Calculated properties

crystal & symmetry & case & method & remark & m$_e$* [mₑ] \\
\hline
Li$_2$HAsS$_4$ & P1, #1 & on the lattice of Li2HPS4 & GAM & - & 1.12 \\
In$_3$Ga$_3$AsP$_5$ & Pm, #6 & - & DFT (r2SCAN) & doubtful & 0.13 \\